| Crystal | Symmetry | System | Theory | Remark | Result |
|---|---|---|---|---|---|
| Ga3AlP4 | P3m1 | uniaxial strain ε = +2% along [0001] | GGA-PBEsol | - | lattice constant a 3.826 Å; lattice constant c 12.90 Å; density 3.656 g/cm³; mean distance to the nearest neighbour 2.360 Å; shortest distance from P to its first shell of neighbours 2.358 Å; longest distance from P to its first shell of neighbours 2.405 Å |
| SiBr4 | P2_1/c | - | HSE06@PBE | - | theoretical smallest direct gap 5.449 eV |
| HgCdSe2 | P3m1 | keeping the HgZnSe2 lattice | GGA-PBEsol | without LO-TO splitting | highest zone-center phonon frequency 220 cm-1 |
| ZrPtS2Se2 | Pm | - | GFN1-xTB (tight binding) | doubtful: it relaxed to a cell whose proportions differ from the given one's by over 8% | hole mass (harmonic mean over directions) 0.537 m_e; shear modulus (Hill average) 17.76 GPa; Young's modulus (Hill average) 47.96 GPa; Poisson's ratio (Hill average) 0.350 |